Calculated properties

We ran HSE06 on the (100) surface of Pt4Pd3 [Immm] (5.5 Å film) (remark: doubtful: it includes the strain energy of another functional's geometry) and found that its E_surf is 1.95 J/m^2.
When the Ti₄RuAg(110) surface [P4/mmm, No. 123] (4.2 Å film) is calculated with HSEsol (remark: doubtful: it includes the strain energy of another functional's geometry), the E_surf is 2.26 J/m^2.
We ran rMS-RPBEl on the InPd₄Sb₃(100) surface [Imm2, No. 44] (8.1 Å film) (remark: doubtful: it includes the strain energy of another functional's geometry) and found that its E_surf is 0.86 J/m^2.
We ran PBEsol on the (100) surface of Mn2Zr2CGe2 [I4/mmm] (9.5 Å film) and found that its E_surf is 2.11 J/m^2.
When the Mg₂Ga₂Al₃(110) surface [C2/m, No. 12] (11.2 Å film) is calculated with r2SCAN+D4 (remark: doubtful: it includes the strain energy of another functional's geometry), the E_surf is 1.07 J/m^2.
When the Na₄InBr₅(100) surface [I4/m, No. 87] (9.6 Å film) is calculated with LDA (remark: doubtful: it includes the strain energy of another functional's geometry), the E_surf is 0.24 J/m^2.
We ran HSEsol on the Hf₂NiCu₃Ga₂(112̄0) surface [P3m1, No. 156] (4.1 Å film) (remark: doubtful: it includes the strain energy of another functional's geometry) and found that its E_surf is 1.92 J/m^2.
We ran PBEsol on the HfTiSi₂O₈(001) surface [Immm, No. 71] (9.6 Å film) and found that its E_surf is 1.32 J/m^2.